{"compound": "Li₂MgBr₄", "space_group": "#65", "system": "vacant Br site, at (x, y, z) = (0.26, 0, 0), Wyckoff 4g", "method": "r²SCAN with HSE06 band edges", "FWHM at 300 K of the luminescence from hole capture by a centre of charge 0 [eV]": 0.69}
{"compound": "Cr2N", "space_group": "P-31m", "system": "(0001) surface, ending in N over 2 Cr and, on the other side, ending in 2 Cr over Cr", "method": "r2SCAN meta-GGA", "surface energy γ̄ (mean of top and bottom surfaces) [J/m^2]": 2.21, "average tensile surface stress (τ_11 + τ_22)/2 [N/m]": -1.1}
{"compound": "MgCuP", "space_group": "#62", "system": "O at the P position", "method": "r²SCAN with HSE06 band edges", "ε(0/+) − E_v [eV]": 0.37, "E_c − ε(0/+) [eV]": 0.12, "ε(-/0) − E_v [eV]": 0.45, "E_c − ε(-/0) [eV]": 0.04}
{"compound": "niobium(IV) chloride (NbCl₄)", "space_group": "#12", "system": "(0 0 1) facet, 2 Cl termination above Cl, from the bulk band edges", "method": "r²SCAN+rVV10", "electron affinity χ [eV]": 5.57}